We ran rMS-RPBEl on Sn$_{2}$Au$_{2}$Sr (100) (No. 129) (7.0 Å thin film) and found that its work function is 3.7 eV.

When the (100) surface of Cs2IrClBr5 (I4mm) (3.7 Å film) is calculated with PBEsol, the work function is 5.7 eV.

When Ni$_{4}$CoFe$_{2}$ (110) (No. 139) (7.0 Å thin film) is calculated with r2SCAN, the work function is 4.6 eV.

When La$_{3}$P$_{2}$S (11$\bar{2}$0) (No. 164) (4.2 Å thin film) is calculated with WC, the work function is 2.2 eV.

When PdSc (110) (No. 63) (9.4 Å thin film) is calculated with HSEsol, the work function is 2.8 eV.

We ran r2SCAN on Ti$_{2}$CoSe$_{4}$ (001) (No. 12) (10.7 Å thin film) (remark: doubtful) and found that its work function is 5.3 eV.

When Mg$_{6}$Si$_{2}$N (111) (No. 225) (19.5 Å thin film) is calculated with PBEsol, the work function is 3.9 eV.

We ran r²SCAN-L on a two-dimensional (2D) nanosheet of Nb$_{2}$Se (No. 129) (number of layers: 1) and found that its work function is 3.9 eV.

When InPt$_{2}$SrSb (010) (No. 11) (9.0 Å thin film) is calculated with r2SCAN, the work function is 3.8 eV.

When Ni$_{8}$Pt$_{2}$Fe (100) (No. 12) (6.2 Å thin film) is calculated with HSE06, the work function is 4.7 eV.

We ran HSE06 on SnNiAuIn (010) (No. 12) (4.1 Å thin film) and found that its work function is 4.3 eV.

When InPdSr (001) (No. 62) (8.5 Å thin film) is calculated with HSE06, the work function is 2.6 eV.

We ran HISS on a (100) film of Mg2Zn2Al (about 13 Å thick (on the ordered crystal's own axes), with In for the outermost Mg) and found that its work function is 4.4 eV.

We ran HISS on Al$_{2}$Ir (10$\bar{1}$0) (No. 189) (18.4 Å thin film) and found that its work function is 4.9 eV.

When CuSr$_{2}$Ge$_{2}$ (010) (No. 12) (8.7 Å thin film) is calculated with LDA, the work function is 3.1 eV.

We ran r2SCAN on Al$_{2}$GaRu$_{3}$ (010) (No. 65) (12.6 Å thin film) and found that its work function is 4.8 eV.

When the (10-10) surface of ZrIrAs (P-62m) (5.7 Å film) is calculated with r2SCAN (remark: doubtful: the cells may differ in a second way, such as a distortion that only some of them made, so their differences needn't come from the stated change), the work function is 3.7 eV.

When InZr$_{3}$ (0001) (No. 194) (10.3 Å thin film) is calculated with r2SCAN, the work function is 4.0 eV.

When a neutral vacancy on the sulfur sublattice (V$_{S}$) in a sheet of HfSSe (36 atoms per supercell) is calculated with r2SCAN, the work function is 4.8 eV.

We ran HSE06 on a (100) film of Zr2PtSi2Ge (about 8 Å thick (on the ordered crystal's own axes), with Sn for the outermost Ge) (remark: doubtful: this k-mesh is coarse for a metal) and found that its work function is 4.2 eV.

We ran r²SCAN+rVV10 on Au$_{2}$MnMg (110) (No. 225) (4.5 Å thin film) and found that its work function is 4.1 eV.

When Rh$_{2}$Cr (0001) (No. 194) (6.4 Å thin film) is calculated with r2SCAN (remark: doubtful), the work function is 4.7 eV.

When Ni$_{2}$YMgSi$_{2}$ (10$\bar{1}$0) (No. 164) (10.5 Å thin film) is calculated with PBEsol, the work function is 4.7 eV.

We ran r2SCAN on AlNi$_{2}$Nb (11$\bar{2}$0) (No. 194) (10.0 Å thin film) and found that its work function is 4.7 eV.